Simulation summary

Compound; Space group; Case; Theory; Result
Zr3RhIn3Ge2; P-62m, #189; -; DFT-LDA; D(E) averaged from about 0.2 eV below to about 0.2 eV above EF 0.853 states/eV per atom
In4Al4NAs7; R3m; -; r2SCAN meta-GGA; "a-axis lattice constant 4.072 angstrom; c-axis lattice parameter 79.69 angstrom; density 4.814 g/cm^3; ⟨dNN⟩ 2.409 angstrom; d_min(As–first shell) 2.436 angstrom; distance from arsenic to the furthest atom in its first coordination sphere 2.646 angstrom"
SrGeSeO6; P312, #149; -; DD-r2SCANH; theoretical Eg^dir 6.518 eV
Y8Si5C; I-4, #82; -; r2SCAN meta-GGA; "a-axis lattice constant 8.583 angstrom; c-axis lattice parameter 8.860 angstrom; density 4.395 g/cm^3; ⟨dNN⟩ 2.735 angstrom; d_min(Y–first shell) 2.558 angstrom; distance from yttrium to the furthest atom in its first coordination sphere 3.628 angstrom"
VNb2Mn3; P4/mmm; on the lattice of TaNb2Mn3; r2SCAN+SOC; D(E) averaged from about 0.2 eV below to about 0.2 eV above EF 0.313 states/eV per atom
Ga3AlAsSb3; Pmm2, #25; (100) in-plane biaxial strain of +2.4%, no out-of-plane cell relaxation; GGA-PBEsol; lowest q = 0 optical phonon frequency ν_opt (minus sign if imaginary) 53.59 cm^-1
La3YRh4; Cm, #8; -; HSE12+SOC; average volume per atom 22.8 A^3/atom
NaCd2AlSe3S; Cm; -; r2SCAN+rVV10; formation energy from the elements -1.00 eV per atom